Calculated properties

1. CuGaSnSe₄ (space group I-4), 600 K: r2SCAN+rVV10 median free path (heat carriers) 37 nm, median speed (heat carriers) 1.9 km/s, median lifetime (heat carriers) 19 ps
2. Ba2ZnHfS5 (space group Cmc21): r2SCAN + spin-orbit coupling (remark: The undoped crystal's own electrons and holes change the coefficient by 10 μV/K or more up to 10¹⁸ per cm³ at 900 K, and the second set's often at heavier doping and lower temperature too. Those values hang on the gap, and on giving electrons and holes the same relaxation time. r2SCAN usually makes a gap too narrow. HSE06 gives these bands a gap of 1.90 eV) undoped Seebeck coefficient (a, 900 K) -649 μV/K, undoped Seebeck coefficient (b, 900 K) 352 μV/K, undoped Seebeck coefficient (c, 900 K) -411 μV/K
3. natisite-type Li₂TiSiO₅: DFT-r2SCAN (remark: has imaginary modes; without LO-TO splitting) highest zone-center phonon 1007 cm⁻¹
4. AgCuCdSiTe₄ (space group I-4), holes: r2SCAN + spin-orbit coupling (remark: The undoped crystal's own electrons and holes change the coefficient by 10 μV/K or more up to 10¹⁸ per cm³ at 600 K and up to 10¹⁹ at 900 K, and the second set's often at heavier doping and lower temperature too. Those values, of which some even have their sign reversed, hang on the gap, and on giving electrons and holes the same relaxation time. r2SCAN usually makes a gap too narrow. HSE06 gives these bands a gap of 0.96 eV) highest power factor over relaxation time (with a coefficient of at least 100 microvolt per K, 600 K) 18 ×10¹⁰ W/(m K² s)
5. ordered LiTa₀.₇₅Nb₀.₂₅O₃ (space group R3), holes: HSE06 + spin-orbit coupling Seebeck coefficient at 300 K (doping 1e+18 per cm³) 700 μV/K, Seebeck coefficient at 300 K (doping 1e+19 per cm³) 502 μV/K, Seebeck coefficient at 300 K (doping 1e+20 per cm³) 312 μV/K, Seebeck coefficient at 300 K (doping 1e+21 per cm³) 160 μV/K
6. BaB₂C₂ (space group I4/mcm): DFT-HSE06 electronic permittivity 11.1, refractive index 3.32, birefringence 1.017, reflectance below the gap 0.289, electronic polarisability 12.2 Å³ per formula unit
7. CrPSeS₃ (space group C2/m), 600 K: r2SCAN+rVV10 median free path (heat carriers) 36 nm, median speed (heat carriers) 2.7 km/s, median lifetime (heat carriers) 12 ps
8. ZrGeTe₄ (space group Cmc2₁): r2SCAN+rVV10 rms displacement at 298 K (Zr, a) 0.083 Å, rms displacement at 298 K (Zr, b) 0.100 Å, rms displacement at 298 K (Zr, c) 0.089 Å, rms displacement at 298 K (Ge, a) 0.098 Å, rms displacement at 298 K (Ge, b) 0.113 Å, rms displacement at 298 K (Ge, c) 0.098 Å
9. Ba₂Y₃Si₂O₈F₅ (space group Pba2), electrons: r2SCAN + spin-orbit coupling Seebeck coefficient at 900 K (doping 1e+18 per cm³) -563 μV/K, Seebeck coefficient at 900 K (doping 1e+19 per cm³) -366 μV/K, Seebeck coefficient at 900 K (doping 1e+20 per cm³) -177 μV/K, Seebeck coefficient at 900 K (doping 1e+21 per cm³) -31 μV/K
10. MgZnMoO₄ (space group Imma): r2SCAN+U and HSE06 (remark: has imaginary modes) electronic permittivity 4.50, refractive index 2.12, birefringence 0.361, reflectance below the gap 0.129, electronic polarisability 10.0 Å³ per formula unit, highest polar longitudinal frequency 753 cm-1
11. La₃TaO₇ (space group P-1): DFT-r2SCAN vibrational free energy (50 K) 55 meV/atom, vibrational free energy (100 K) 53 meV/atom, vibrational free energy (200 K) 41 meV/atom, vibrational free energy (298 K) 21 meV/atom, vibrational free energy (600 K) -79 meV/atom, vibrational free energy (1000 K) -269 meV/atom
12. pyrochlore Sc2Si2O7 (space group Fd-3m), electrons: r2SCAN + spin-orbit coupling Seebeck coefficient at 300 K (doping 1e+18 per cm³) -816 μV/K, Seebeck coefficient at 300 K (doping 1e+19 per cm³) -618 μV/K, Seebeck coefficient at 300 K (doping 1e+20 per cm³) -421 μV/K, Seebeck coefficient at 300 K (doping 1e+21 per cm³) -232 μV/K